DFT results

| Compound | Space group | Case | Method | Remark | Result | experimental value |
|---|---|---|---|---|---|---|
| Pd2As | P31m, #157 | neutral point defect Vac_As (site 2 of 2), 27-atom cell | DFT-PBEsol | - | density of states within about 0.4 eV of the Fermi level 0.411 states/eV per atom | - |
| zincblende AlP | F-43m, #216 | neutral point defect Vac_P, 54-atom cell | B3LYP | - | net spin moment of the cell 1 μB; largest spin moment on one atom 0.049 μB | - |
| TaWO4 | Cmmm | (010) surface, 3.5 Å film | DFT-r2SCAN | - | surface energy 1.6 J/m2 | - |
| (11-20)-oriented rhombohedral As surface | - | 17.1 Å film | DFT-HSE06 | - | computed band gap 0.0 eV | bulk As (grey amorphous): band gap 1.2 eV (300 K) |
| FePdAs2Se2 | P21 | - | DFT-PBEsol | doubtful: the gap is so narrow that the bands may be inverted | hole mass (harmonic mean over directions) 0.595 m_e | - |
| Cu2ScN2I | P-6m2, #187 | neutral point defect Vac_Cu, 24-atom cell | rev-vdW-DF2 | - | density of states within about 0.4 eV of the Fermi level 0.712 states/eV per atom | - |
| PdPtSi2 | Pmn21, #31 | - | DFT (LDA) | without LO-TO splitting | highest zone-center phonon frequency 408 cm-1 | - |
| CoMoSi | - | slab cut parallel to the (110) plane, about 8 Å thick (on the ordered crystal's own axes), with Ir for the outermost Co | DFT-PBE | - | computed band gap 0.0 eV | - |